DFT results

1. trigonal Ti₅HfN₆ [P3̄m1], neutral Ti-site vacancy (site 3 of 3), 48-atom cell, chemical potentials of the pure elements: GGA-PBEsol ΔEf 3.69 eV
2. cubic Pb₃SnSe₄ [Pm3̄m]: DFT-LDA mean atomic volume 27.1 A^3/atom
3. cubic ordered Cs₀.₂₅Rb₀.₇₅H [Pm3̄m], neutral Cs interstitial, 32-atom cell, chemical potentials of the pure elements: MACE-MPA-0 (machine-learned potential) ΔEf 1.51 eV
4. SnGe4SeTe4 [Cm], neutral Ge vacancy (site 4 of 4), 30-atom cell, from the pure elements: rVV10 ΔEf 0.93 eV
5. rhombohedral GeSb₂Se₄ [R3m]: optB86b-vdW (remark: doubtful: the gap is so narrow that the bands may be inverted) electron band mass 0.16 m_0
6. Ga3AlO6 [Cm], neutral Ga vacancy (site 1 of 3), 30-atom cell: PBE+D3(BJ) total spin magnetic moment of the cell 3 μ_B, largest local magnetic moment (spin contribution) 0.490 μ_B
7. ZrTiInN [P-6m2], neutral In vacancy (next to 6 In and 6 Ti), 32-atom cell: GGA-PBEsol average DOS within approximately ±0.4 eV of the Fermi level 0.569 states/eV per atom
8. MnCoPdNi [Pmm2], (110) surface, 8.6 Å film: AM05 average DOS within approximately ±0.2 eV of the Fermi level 0.992 states/eV per atom, spin polarization around the Fermi energy -50.94 %, largest local magnetic moment (spin contribution) 3.775 μ_B
9. Cd4HgTe5 [Imm2], (100) surface, 7.0 Å film: GGA-PBE EA 3.94 eV
10. cubic CdS(1 1 0) slab [F4̄3m], slab thickness = 6.3 Å: DFT-LDA ionization potential (IP) 6.13 eV [measured: CdS (phase not stated): ionisation energy = 6.7 eV (single crystal, (110) face, 1x1 surface)]
11. monoclinic Ga₄Ni₃(1 1 0) slab [C2/m], slab thickness = 10.9 Å: WC (remark: doubtful: it includes the strain energy of another functional's geometry) specific surface energy 1.35 J/m²
12. orthorhombic Ni₃CoSi₈ [Pmmm], Cu at the Ni position (site 1 of 2), 1 out of 6: MS2 average DOS within approximately ±0.4 eV of the Fermi level 0.225 states/eV per atom
13. Mg2SiGeO6 [R3]: MACE-MPA-0 (machine-learned potential) bulk elastic modulus 180 GPa
14. TaNbCN [R3m], neutral Ta-on-Nb antisite, 28-atom cell: GGA-PBEsol average DOS within approximately ±0.4 eV of the Fermi level 0.307 states/eV per atom
15. rhombohedral ordered Ga₀.₅Al₀.₅Sb(112̄0) slab [R3m], slab thickness = 4.3 Å: DFT-LDA (remark: doubtful: it includes the strain energy of another functional's geometry) specific surface energy 0.57 J/m²
16. orthorhombic SiC [Imm2], neutral Si-site vacancy, biaxial ε∥ = +2.25% on (110), 32 atoms/cell: GGA-PBE total spin magnetic moment of the cell 2 μ_B